optB88-vdW//rev-vdW-DF2 predicts that SiCl on Ru(0001) with 15.7 preadsorbed Si atoms per nm² (in-plane cell area 1.02 nm²) (remark: the same calculation in rev-vdW-DF2 missed its lab check on clean surfaces; the layer is metastable) has a ΔEf (vs. SiH₄(g), HCl(g), H₂(g)) of -1.61 eV and a change in E_ads with respect to the pristine surface (positive = less strongly bound) of 0.95 eV. r2SCAN meta-GGA predicts that the self-trapped-hole peroxide state (q = +2) in amorphous InGaZnO₄ quenched at 3 K/ps (on atoms within a few Å of an O site at the top of the valence band, originally bonded to Ga at 1.84 Å, Ga at 1.90 Å, Zn at 1.97 Å, In at 2.22 Å, Fermi level at the conduction band minimum, against the perfect film) (remark: a learned potential made the glass; not checked against measurements, and a related check on crystals missed; one site in one model; the holes would rather be in the valence band) has an energy of formation for charge state +2 of 3.13 eV. optB88-vdW//rev-vdW-DF2 gives MoO₂(CH₃)I adsorbed on the Mo(321) surface (remark: the same calculation in rev-vdW-DF2 missed its lab check; some starts fell apart, so it may be short-lived) a ΔE_form, energy zero set by solid Mo and CH₄, HI, H₂O and H₂ gases of -5.43 eV. RPBE//rev-vdW-DF2 gives the cyclic adsorbate cyclo[CCCHCHCCHCHCH] on a Rh(111) slab (remark: the same calculation in rev-vdW-DF2 missed its lab check) a formation energy w.r.t. CH₄(g) + H₂(g) of 10.96 eV.